DFT results

formula  system  theory  remark  distance from the attacked Ta to the leaving O [Å]  distance from the attacked Ta to the molecule's F [Å]  distance from the molecule's F to the transferred H [Å]  distance from the leaving O to the transferred H [Å]
vitreous Ta2O5  reaction Ta-O + HF → Ta-F + H-O of one molecule with one Ta-O bond, at one 2.07 Å bond picked as typical, with the attacked Ta bonded to 6 O, and the leaving O to 3 Ta at angles of 106° and 106° to the bond, in the product  r2SCAN+rVV10  a learned potential made the glass; other bonds change too; the attacked bond doesn't fully break  2.35  2.15  4.74  0.99